Computed values

bare m-ZrO2(-111) surface, ordered monolayer of the carboxylic acid C13H10O2 (R-COOH → RCOO* + H*, R = biphenyl-4-yl, H* on a surface anion), 2.25 molecules per nm², 1 per cell / optB88-vdW on rev-vdW-DF2 geometries (remark: this kind of calculation missed its lab check; such changes were mostly too negative) / change in work function on coating (the step in the vacuum level, with no band bending) -1.11 eV